| Crystal | Symmetry | Case | Theory | Remark | Result | experimental value |
|---|---|---|---|---|---|---|
| ScFeCo | Imma, orthorhombic | (013) face | r²SCAN | - | γ_surf 2.15 J/m2 | - |
| Cs₆CaV₂O₈Te | P-3m1, trigonal | - | an optimally tuned hybrid (PBE-based) | - | tuned short-range Hartree–Fock exchange fraction 44.8 %; spatial spread of the Wannier orbital on which the hybrid functional is tuned 3.91 Å² | - |
| CuReO₄ | I4₁/a, tetragonal | - | r²SCAN+U+rVV10 | - | net magnetization 0.00 μ_B/atom | - |
| AgBiI₄ | P4₁22, tetragonal | H at an interstitial site | r²SCAN+rVV10, against HSE06's band edges | - | donor ionization energy ΔE_D from the conduction band edge 1.39 eV; acceptor transition level relative to the valence band maximum 1.51 eV; min(E_T − E_V, E_C − E_T) for the deepest defect level 1.39 eV | - |
| CaScMg7Sn | P4/mmm | - | r²SCAN | - | net magnetization 0.00 μ_B/atom | - |
| Y7Ir16O45(BO3) | P31m | - | r²SCAN | - | formation enthalpy -1.58 eV/atom | - |
| Mn2AlSi2 | C2/m | - | r²SCAN | - | maximum magnetic moment on an individual atom 2.89 μB; saturation magnetisation μ_0M_s 0.00 T; spin polarization ratio at the Fermi energy (absolute value) 0.00 %; energy gain of the FM state over the most stable alternative spin configuration -72 meV per magnetic atom | - |
| K₂Si₂O₅ | P2₁/c, monoclinic | - | r²SCAN | - | volumetric mass density 2.46 g cm⁻³; energy above the convex hull of competing phases -20 meV atom⁻¹; crystal binding energy relative to isolated atoms 5.54 eV/atom | K2Si2O5 (phase not stated): density 2.456 g/cm³ (298 K) |
| Na₄MgAl₂GeO₈ | Pc, monoclinic | (010) face | r²SCAN | - | γ_surf 0.76 J/m2 | - |
| ordered InSb₀.₅P₀.₅ | I-42d, tetragonal | Sn at the In position | a hydrogen-like model (on r²SCAN+rVV10's band mass) | a hydrogen-like estimate | HSE06 depth of the defect's deepest level from the nearer band edge 0.00 eV; ionisation energy of the Sn donor (E_CBM − E_D) from HSE06 0.00 eV | - |
| LuSc2Ge3 | Cmcm | - | r²SCAN | - | average energy of a set of vacancies 1.76 eV | - |
| Zn2Ga2S5 | P1 | - | derived from HSE06, and from the study of doping limits (r²SCAN, against HSE06's band edges) | - | doping-limit window width 0.67 eV | - |